Computed values

With r²SCAN+U, we obtain for ZnFeSn2O6 (P1, #1) a formation energy of -1.77 eV/atom.
With r2SCAN, we obtain for MnFeB2 (Amm2, #38) a formation energy of -0.39 eV/atom.
With r²SCANh, we obtain for RaSrZr2O6 (P4/mmm) a formation energy of -3.55 eV/atom.
Calculations on YbAgGe (P-62m) with r2SCAN yield a formation energy of -0.57 eV/atom.
Calculations on LiY4Al3 (Im-3m, #229) with r2SCAN yield a formation energy of -0.37 eV/atom.
Calculations on BaGe2P2 (P42mc) with r²SCAN+rVV10 yield a formation energy of -0.64 eV/atom.
Calculations on Sc5GeTe5 (C2/m, #12) with r2SCAN yield a formation energy of -1.34 eV/atom.
With r2SCAN, we obtain for BaSO4 (Pnma, #62) a formation energy of -2.45 eV/atom. In experiments on it, the formation enthalpy is -1473 kJ/mol (barite, 298 K).
Calculations on Cu3NbTe2Se2 (Cmm2) with r2SCAN yield a formation energy of -0.48 eV/atom.
With HSE06, we obtain for GaAl2P3 (Imm2, #44) a formation energy of -0.66 eV/atom.
Calculations on HfFeSi (Pnma, #62) with r2SCAN yield a formation energy of -0.69 eV/atom.
Calculations on NaTbSe2 (R-3m, #166) with r2SCAN yield a formation energy of -2.00 eV/atom.